With DFT-PBE, we obtain for the (001) surface of FeB-type YNi (Pnma) (8.1 Å film) (remark: doubtful: it includes the strain energy of another functional's geometry) a surface energy γ of 1.3 J/m². Calculations on the (100) surface of TaW (C2/m) (16.0 Å film) with MACE-MPA-0 (machine-learned potential) yield a surface energy γ of 3.3 J/m². Calculations on a (100) slab of LaNi2Ge2 (lanthanum nickel germanide) (No. 139) (6.2 Å film) with DFT-PBEsol (remark: doubtful) yield an electronic density of states near the Fermi level (within about 0.2 eV) of 0.722 states/eV per atom. With DFT-PBEsol, we obtain for a Si-for-Ga substitution (site 2 of 2) in ordered Ga0.4Al0.6As (No. 8) (1 in 6) (remark: doubtful) a ΔE_sub of 1.4 eV.